Calculated properties

Within PBEsol, SnSi3C (space group Cm) is found to have a spectral reflectance at 589 nm of 49.41 %, an index of refraction at 589 nm of 3.924, an extinction coefficient k at 589 nm of 2.603, an index of refraction at 193 nm of 1.217 and an extinction coefficient k at 193 nm of 2.474.
Within r2SCAN, As substituting for Fe in FeSi (space group Pm-3m) (1 in 16) is found to have a lattice parameter a of 2.759 Å, an average of the 8 shortest interatomic distances from the doping site of 2.504 Å and a ΔV<sub>atom</sub>/V<sub>atom</sub> of 3.515 %.
Ta<sub>4</sub>RhSn (space group I422) was studied in PBEsol, where its calculated VBM–CBM gap equals 0.00 eV.
Within r2SCAN+D3(BJ), a neutral mercury antisite on the zinc site (site 3 of 3) in CdHg<sub>3</sub>Zn<sub>3</sub>Te<sub>7</sub> (space group R3m) (42-atom cell, from the pure elements) is found to have an E<sub>form</sub> of 0.62 eV.
a (10-10)-oriented Nb<sub>2</sub>Ru surface (space group P-3m1) (11.7 Å film) was studied in LDA (remark: doubtful: it includes the strain energy of another functional's geometry), where its surface energy γ equals 2.91 J/m².
Within DD-r2SCANH, a neutral vacancy on the Rb sublattice in cubic BiK$_2$Rb (space group No. 225) (32-site supercell) is found to have a calculated max. energy gap near E<sub>F</sub> of 0.730 eV, a net spin magnetic moment per cell of 1 μ_B and a largest local magnetic moment (spin contribution) of 0.085 μ_B.
GaAl2B2N5 (space group Imm2) was studied in PBEsol, where its compression modulus equals 248 GPa.
Within PBEsol, HfCoNi<sub>3</sub>Ga<sub>3</sub> (space group I2<sub>1</sub>2<sub>1</sub>2<sub>1</sub>) is found to have a ΔE<sub>f</sub> of -0.46 eV per atom.